First-principles data

According to LAK on r2SCAN geometries, an In atom (bonded to 6 O; 3.22 Å from the defect) at interstitial H (charge -1; as H on metal; nearest metals Ga at 1.7 Å, Zn at 1.8 Å, Zn at 2.6 Å, In at 3.0 Å and Ga at 3.1 Å) in a-InGaZnO4 model prepared by cooling at 270 K/ps (remark: such values missed their lab check, which had only other elements; a learned potential made the glass; usually not the lowest form at this charge) has a quadrupole coupling C_Q of ¹¹⁵In of -181 MHz.